CoPt3 (Pmmm), (110) surface, 8.8 Å film; PBEsol+SOC; net magnetic moment: 0.70 μB per atom
CaAu2Si2 (calcium gold silicide), (100) film, t ≈ 11 Å, outermost Au atoms replaced with Cu; DFT-HSE06; work function: 4.15 eV
Tl3PO4 (P63); B3LYP; calculated band gap: 4.04 eV
intermetallic SrInBi2 (P4/mmm), neutral antisite Sr on the In sublattice, 32-atom host supercell; DFT-HSE06; density of states within about 0.4 eV of the Fermi level: 0.391 states/eV per atom